Within r2SCAN meta-GGA, LaRuGa (space group Pnma) is found to have a crystal density of 8.35 g/cm³, an energy above the convex hull of competing phases of 99 meV/atom, a cohesive energy of the solid of 4.86 eV/atom and a density of states at the Fermi energy of 0.57 per eV per atom.

In experiments on ZrTe3 (P21/m), the density is 6970 kg/m³, or 6.97 g/cm³. Within DFT (PBE), ZrTe3 (space group P21/m) is found to have a crystal density of 6.36 g/cm³, an energy above the convex hull of competing phases of -4 meV/atom, a cohesive energy of the solid of 4.07 eV/atom and a density of states at the Fermi energy of 0.33 per eV per atom.

Within r2SCAN meta-GGA, Li3AgTe2 (space group I-42d) is found to have a crystal density of 4.55 g/cm³, an energy above the convex hull of competing phases of 5 meV/atom and a cohesive energy of the solid of 2.94 eV/atom.

Within BEEF-vdW, Y3PdAg2In3 (space group P-62m) is found to have a crystal density of 7.33 g/cm³ and a density of states at the Fermi energy of 0.60 per eV per atom.

Sb2TeS2 (space group Pnma) was studied in r2SCAN+rVV10, where its crystal density equals 5.23 g/cm³, its energy above the convex hull of competing phases equals 34 meV/atom and its cohesive energy of the solid equals 3.07 eV/atom.

In experiments on NbPS (Immm), the density is 5.29 g/cm³ (powder). Within r2SCAN meta-GGA, NbPS (space group Immm) is found to have a crystal density of 5.28 g/cm³, an energy above the convex hull of competing phases of 42 meV/atom, a cohesive energy of the solid of 5.22 eV/atom and a density of states at the Fermi energy of 0.46 per eV per atom.

Within DFT-LDA, RaBaO2 (space group P-3m1) is found to have a crystal density of 7.78 g/cm³.

Within DFT (PBE), K2W3P3 (space group P-6m2) is found to have a crystal density of 6.26 g/cm³, an energy above the convex hull of competing phases of 72 meV/atom, a cohesive energy of the solid of 4.97 eV/atom and a density of states at the Fermi energy of 0.63 per eV per atom.

HgAs2O6 (space group P-31m) was studied in r2SCAN+rVV10, where its crystal density equals 7.25 g/cm³, its energy above the convex hull of competing phases equals -71 meV/atom and its cohesive energy of the solid equals 3.87 eV/atom.

Within r2SCAN meta-GGA, Nb3Os2CuSn3 (space group Imm2) is found to have a crystal density of 10.13 g/cm³, an energy above the convex hull of competing phases of -2 meV/atom and a cohesive energy of the solid of 5.63 eV/atom.

Within r2SCAN meta-GGA, MgNiCu (space group Imma) is found to have a crystal density of 6.06 g/cm³, an energy above the convex hull of competing phases of 14 meV/atom, a cohesive energy of the solid of 3.55 eV/atom and a density of states at the Fermi energy of 0.53 per eV per atom.

Within r2SCAN+rVV10, Cs3BiTe4 (space group P1) is found to have a crystal density of 5.16 g/cm³, an energy above the convex hull of competing phases of 83 meV/atom and a cohesive energy of the solid of 2.70 eV/atom.